## calcium peroxide (CaO2) (C2/c, no. 15), (010) surface plane, 8.9 Å film
hybrid DFT (HSE06) results
ionization potential (IP): 4.30 eV

## Sn5GeN8 (R-3m, no. 166)
PET-MAD-S 1.6 (machine-learned potential) results
atomic volume: 12.6 A^3/atom